Q: What does DFT (r2SCAN) give for rhombohedral ZnAuPtSr [#160]?
A: The lowest optical-branch frequency at the BZ center (negative for an imaginary mode) is 80.33 cm⁻¹.

Task: estimate the DFT (r2SCAN) result for cubic Hf3SiO8 [#215].
Answer: polycrystalline shear modulus in the Voigt-Reuss-Hill approximation 103.6 GPa, Young's modulus (Voigt–Reuss–Hill average) 274.4 GPa, stiffness matrix element C11 428.2 GPa, stiffness matrix element C12 176.1 GPa and stiffness matrix element C44 90.89 GPa

Q: What does DFT (PBEsol) give for tetragonal Zn3SeTe2 [#119]?
A: The stiffness matrix element C13 is 43.88 GPa, the stiffness matrix element C33 is 73.82 GPa, the stiffness matrix element C44 is 33.63 GPa, the Poisson's ratio (Voigt–Reuss–Hill average) is 0.300, the aggregate compressional wave velocity V_P is 3.956 km/s and the isotropic aggregate V_S is 2.112 km/s.

Q: What does DFT (PBEsol) give for hexagonal CaBaPH [#186]?
A: The calculated smallest direct gap is 1.840 eV.

Q: What does hybrid DFT (HSE06) give for Sr2Pt2Si3Ge3 [C2]?
A: The calculated VBM–CBM gap is 0.0 eV.

Q: What does DFT (PBEsol) give for orthorhombic Al5N3O3 [#25]?
A: The lowest optical-branch frequency at the BZ center (negative for an imaginary mode) is 109.5 cm⁻¹.

Q: What does r2SCAN+D3(BJ) give for tetragonal GaRh2CaGe [#107]?
A: The electronic density of states near the Fermi level (within about 0.2 eV) is 0.392 states/eV per atom.

Task: estimate the DFT (PBEsol) result for tetragonal Pt2RhSc [#123] (uniaxial strain ∥ [100]: +1%).
Answer: mean atomic volume 15 Å3/atom

Task: estimate the mTASK result for orthorhombic tungsten diphosphide ((100) in-plane biaxial strain of +2%, no out-of-plane cell relaxation).
Answer: electronic density of states near the Fermi level (within about 0.2 eV) 0.147 states/eV per atom

Task: estimate the SG4 result for B2 CoGa [Pm-3m] (-1% uniaxial strain along [001]) (remark: without LO-TO splitting).
Answer: maximum zone-center phonon frequency (no LO-TO splitting) 250 cm⁻¹

Task: estimate the DFT (PBEsol) result for BaSrGa2 [P4/mmm].
Answer: elastic Debye temperature θ_D 211.0 K

Q: What does optB88-vdW give for Li2BaCaSb2 [P-3m1]?
A: The effective mass of electrons is 0.35 m₀.

Q: What does DFT (PBEsol) give for tetragonal MnRb2I5Br [#107]?
A: The enthalpy of formation is -1.1 eV per atom.

Q: What does WC give for cubic Ir2LaCa [#225]?
A: The calculated VBM–CBM gap is 0.0 eV.

Q: What does hybrid DFT (HSE06) give for tetragonal FeLiBr4 [#82] (remark: without LO-TO splitting)?
A: The maximum zone-center phonon frequency (no LO-TO splitting) is 301 cm⁻¹.

Task: estimate the DFT-LDA result for monoclinic InTlCs2I4 [#10] (remark: doubtful).
Answer: m_h* (harmonic average over directions) 0.984 m₀

Task: estimate the DFT (PBEsol) result for Na2LiTaS4 [P-42m] (+2% uniaxial strain along [100]).
Answer: E_strained − E_unstrained 1.059 meV/atom and uniaxial tensile stress (negative in compression) 0.468 GPa

Task: estimate the DFT (r2SCAN) result for SnGeSi6 [Cm].
Answer: enthalpy of formation 0.1 eV per atom

Task: estimate the PET-MAD-S 1.6 (machine-learned potential) result for ScPdPtSn [F-43m].
Answer: lowest optical-branch frequency at the BZ center (negative for an imaginary mode) 24.70 cm⁻¹

Task: estimate the PET-MAD-S 1.6+D3(BJ) (machine-learned potential) result for trigonal Rh3P3I5Cl [#157] (remark: without LO-TO splitting).
Answer: maximum zone-center phonon frequency (no LO-TO splitting) 434 cm⁻¹

Q: What does DFT (PBEsol) give for tetragonal Cd4SSeTe2 [#111]?
A: The mean atomic volume is 30 Å3/atom.

Task: estimate the MS0 result for Co [R-3m].
Answer: magnetic moment per atom 1.8 μ_B/atom
As measured, Co (phase not stated) has a saturation moment per atom of 1.72 μB (saturation, low temperature).

Q: What does hybrid DFT (HSE06) give for rhombohedral Na3PSe3S [#160]?
A: The calculated smallest direct gap is 2.280 eV.

Task: estimate the hybrid DFT (HSE06) result for PbCd2S3 [Imm2] (+4.5% uniaxial strain along [001]).
Answer: calculated smallest direct gap 2.651 eV

Task: estimate the rVV10 result for orthorhombic Pb3SeTe2 [#71].
Answer: calculated VBM–CBM gap 0.5 eV

Task: estimate the DFT (r2SCAN) result for monoclinic Ca2Cs4Te3S [#8] ([001]–[010] shear strain: +1.5%).
Answer: E_strained − E_unstrained 0.026 meV/atom and shear stress component 0.026 GPa

Task: estimate the DFT-LDA result for SrMg5P4 [P-3m1].
Answer: enthalpy of formation -0.8 eV per atom

Q: What does MACE-MPA-0 (machine-learned potential) give for cubic PdAgP [#216]?
A: The bulk modulus B_0 is 97 GPa.

Task: estimate the PET-OMAD-S (machine-learned potential) result for tetragonal Au2ZrHf [#99] (remark: without LO-TO splitting).
Answer: maximum zone-center phonon frequency (no LO-TO splitting) 189 cm⁻¹

Task: estimate the DFT-LDA result for orthorhombic InHg2RbSe4 [#23].
Answer: effective mass of electrons 0.20 m₀

Q: What does PET-OMat-S (machine-learned potential) give for trigonal Al2CuPt3Y2 [#156]?
A: The lowest optical-branch frequency at the BZ center (negative for an imaginary mode) is 64.99 cm⁻¹.

Q: What does hybrid DFT (HSE06) give for Ga5AlAs2Sb4 [P3m1]?
A: The calculated smallest direct gap is 0.228 eV.